Calculated properties

HSE run on rhombohedral MgLaPd2 in #166 (remark: doubtful: it includes the strain energy of another functional's geometry) finished: formation energy = -0.90 eV/atom
optB86b-vdW run on monoclinic InSbS in #12 (remark: doubtful: it includes the strain energy of another functional's geometry) finished: formation energy = -0.36 eV/atom
OFR2 run on hexagonal Sc3InN2 in #194 (remark: doubtful: it includes the strain energy of another functional's geometry) finished: formation energy = -1.64 eV/atom
r²SCAN run on SnSi in P63/mmc finished: formation energy = 0.11 eV/atom
DFT-LDA run on monoclinic Mg2Zn4InGa3O12 in #6 finished: formation energy = -2.17 eV/atom
HSE run on orthorhombic Ca3SiO in #74 finished: formation energy = -1.51 eV/atom
HSE06+D3(BJ) run on monoclinic Zr2Sn3S5Se5 in #8, sheet, 1-layer slab (remark: doubtful: it includes the strain energy of another functional's geometry) finished: formation energy = -0.81 eV/atom
GGA-PBEsol run on monoclinic Fr5Br2I3 in #12 finished: formation energy = -1.69 eV/atom
HSE run on YMn3Ga4O12 in Im-3 (remark: not the ground state) finished: formation energy = -2.12 eV/atom
HSE run on ZrB12 in Fm-3m (remark: doubtful: it includes the strain energy of another functional's geometry) finished: formation energy = -0.22 eV/atom
r²SCAN run on orthorhombic Sc4O in #64 (remark: doubtful: it includes the strain energy of another functional's geometry) finished: formation energy = -1.25 eV/atom
r²SCAN run on cubic ZnCr2Se4 in #227 (remark: doubtful: it includes the strain energy of another functional's geometry) finished: formation energy = -0.85 eV/atom
r²SCAN run on monoclinic Mg2Pd2In3 in #12 finished: formation energy = -0.47 eV/atom
rev-vdW-DF2 run on rhombohedral Ta4Mo3 in #160 (remark: doubtful: it includes the strain energy of another functional's geometry) finished: formation energy = -0.11 eV/atom
MACE-MPA-0 (machine-learned potential) run on cubic Ta3VMn4Co8 in #221 finished: formation energy = -0.14 eV/atom
AM05 run on rhombohedral RbCd4P2As in #166 (remark: doubtful: it includes the strain energy of another functional's geometry) finished: formation energy = -0.18 eV/atom